Simulation summary

1. alpha-Al2O3 (space group R-3c), Si on Al's site next to Y on Al's site, charge +1, atom: Y with 9 O at 2.05 to 2.99 Å, part of the defect: r2SCAN ΔSCF (remark: such values missed their lab check, which had only other elements) core-level Y 3d binding-energy shift (relative to Y on Al's site at charge 0) 0.51 eV, initial-state part of the Y 3d shift (relative to Y on Al's site at charge 0) 0.55 eV, final-state (screening) part of the Y 3d shift (relative to Y on Al's site at charge 0) -0.04 eV
2. antipolar o-phase (Pbca) of HfO2 in which N replaces 3.12% of the host anions and charge-balancing vacancies take up 1.56% of the O sublattice, clamped to the polar phase's (001) plane at 0% biaxial strain, in its own lowest orientation, Hf32O61N2 cell: DFT (PBEsol) (remark: not checked against measurements) energy relative to the polar Pca21 film -12.4 meV per formula unit